Computed values

Compound & Case & Method & Remark & Result \\
\hline
amorphous-phase InGaZnO4 & O atom (bonded to 1 In, 1 Ga and 1 Zn; 2.73 Å from the defect) at an O vacancy holding two H (charge +2; as one H on metal and a hydroxyl; the missing O was bonded to 1 In, 1 Ga and 1 Zn; nearest metals Zn at 1.9 Å, Ga at 2.0 Å, In at 2.5 Å, Ga at 2.7 Å and Ga at 3.1 Å) & r2SCAN & such values missed their lab check; a learned potential made the glass & quadrupole coupling C_Q of ¹⁷O 4.51 MHz; field-gradient asymmetry η 0.77 \\
3-hexyne adsorbed on α-cristobalite SiO2(101) with 2.4 OSiMe3 and 2.4 OH per nm² & coverage 0.61 per nm², reacted: C7H13 (with CH3 from the surface, on Si) & rev-vdW-DF2//r2SCAN+rVV10 & not checked against measurements; one of several forms of this termination; other products may be lower & reactive adsorption energy from the gas (negative if exothermic) -1.51 eV \\